Computed values

| Compound | Symmetry | Case | Functional | Strain energy per atom [meV/atom] | Average in-plane normal stress (+ tensile, − compressive) [GPa] |
|---|---|---|---|---|---|
| zinc-blende AlP | F-43m | +1.2% biaxial strain in the (110) plane | GFN1-xTB (tight binding) | 2.659 | 1.623 |